Simulation summary

gallium arsenide (space group F-43m), ordered alloy formed by replacing 1 out of every 8 Ga atoms with Y, neutral Ga7YAs8 supercell, space group F-43m, uniaxial tension along [111], all other stress components relaxed | HSE06 on r²SCAN geometries (remark: not checked against measurements; a rough estimate, from a coarse k-mesh; earlier instabilities weren't tested) | estimated ideal tensile strength σ_ideal at the r2SCAN peak-stress strain: 8.43 GPa
a free-standing (-101) film of 8 cation layers cut from monoclinic (P21/c) HfO2, with 3 HCl taken up on each face per 35 Å² cell | one-shot HSE06 on r²SCAN+rVV10 orbitals and geometries (remark: this method missed its lab check; some molecules are loosely bound and turn easily; sensitive to the arrangement of H; the k-mesh can miss a band edge) | IP (bulk VBM, average of both sides): 8.73 eV
a-InGaZnO4 (cooling rate 270 K/ps), O atom (bonded to 1 In, 1 Ga and 2 Zn; 3.70 Å from the defect) at an O vacancy (charge +2; the missing O was bonded to 1 In and 2 Zn; nearest metals Zn at 2.6 Å, Zn at 2.7 Å, In at 3.1 Å, Zn at 3.5 Å and Ga at 3.6 Å) | HSE06 on r²SCAN geometries (remark: such values missed their lab check; a learned potential made the glass; includes a lasting rearrangement of the glass) | ¹⁷O C_Q: 1.12 MHz
cubic PtSbS (space group P2_13), r2SCAN-optimized geometry | r²SCAN + Boltzmann transport with a constant mean free path (remark: not checked against measurements) | transverse orbital magnetoresistance Δρ/ρ at Bλ = 100 T nm (averaged over three axes): 1.8 % | transverse orbital magnetoresistance Δρ/ρ at Bλ = 1000 T nm (averaged over three axes): 58 % | longitudinal orbital magnetoresistance Δρ/ρ at Bℓ = 100 T nm, averaged over three axes: 0.59 % | longitudinal orbital magnetoresistance Δρ/ρ at Bℓ = 1000 T nm, averaged over three axes: 15 %
clean molybdenum (110) surface, reaction Mo(CO)6 → Mo(CO)5* + CO*, 1.12 nm² of surface per supercell | rev-vdW-DF2//r²SCAN+rVV10 (remark: not checked against measurements) | ΔE_rxn (separated reactants → adsorbed products, surface annealed): -5.30 eV
In-Zn-O in the amorphous phase (In:Zn at. ratio 1:1), H atom (of a hydroxyl; nearest O at 0.971 and 2.34 Å; its O has Zn at 2.08 Å (which has 4 O), Zn at 2.08 Å (4 O), Zn at 2.23 Å (4 O)) at interstitial H (charge +1; as a hydroxyl; nearest metals Zn at 2.5 Å, Zn at 2.6 Å, Zn at 2.6 Å, Zn at 2.7 Å and Zn at 2.7 Å) | HSE06 on r²SCAN geometries (remark: such values missed their lab check, which had only other elements; a learned potential made the glass; the structure isn't a minimum in HSE06; includes a lasting rearrangement of the glass) | quadrupolar coupling C_Q(²H): 0.288 MHz | quadrupolar asymmetry: 0.03
GeSi3 (space group P-4m2), Ir on Ge's site, an ordered alloy | HSE06 (remark: spin-orbit coupling matters here, and is left out; less sure for a partly filled d or f shell; this method missed its lab check) | (+/0) donor level above the valence band: 0.44 eV | (+/0) donor level below the conduction band: 0.48 eV | (0/-) acceptor level above the valence band: 0.76 eV | (0/-) acceptor level below the conduction band: 0.16 eV
Al-doped, O-deficient tetragonal HfO2 (P42/nmc) with Al on 18.8% of cation sites and compensating vacancies on 4.69% of O sites, zero pressure, one Hf26Al6O61 SQS | r²SCAN+rVV10 (remark: this method missed its lab check; the tetragonal cell is distorted, and is tetragonal only on average) | ⟨ε^S⟩, static relative permittivity: 23.4 | smallest principal static relative permittivity, strain-clamped: 17.9 | middle principal static relative permittivity at fixed strain: 24.2 | maximum principal static dielectric constant, strain-clamped: 28.1
partially I-substituted Si(100)-(2×1):H (one H per dimer atom, 1.7 H nm⁻² exchanged for I), reaction H(surface) + HI(g) → I(surface) + H2(g), periodic surface cell, 1.18 nm² in area | HSE06//r²SCAN+rVV10 (remark: r2SCAN+rVV10 missed its lab check on metals) | mean reaction energy between zero coverage and this coverage: -0.73 eV | average reaction energy from 0.8 per nm² to this coverage: -0.72 eV
a free-standing (010) film of 6 cation layers cut from polar orthorhombic (Pca21) Hf0.5Zr0.5O2, polar axis c, Hf and Zr in alternate planes, 1×2 cell, bare | r²SCAN+rVV10 (remark: not checked against measurements; it may have no barrier to the lower form; only metastable) | avg. bond length of surface O (CN = 2): 1.98 Å | average Bader charge of 2-fold coordinated surface O: -1.23 e | avg. bond length of surface O (CN = 4): 2.22 Å | average Bader charge of 4-fold coordinated surface O: -1.37 e
gaseous B(tBu)Cl2, name: (tert-butyl)dichloroborane | ωB97M-V//ωB97X-D3(BJ) | ΔE for cation relaxation from the neutral equilibrium structure: -0.86 eV
gaseous ICN, name: cyanogen iodide | ωB97M-V//ωB97X-D3(BJ) | I(5p) character of the hole left by vertical ionisation: 79 % | N(2p) character of the hole left by vertical ionisation: 17 % | RMS radius of the orbital vacated by vertical ionization: 1.8 Å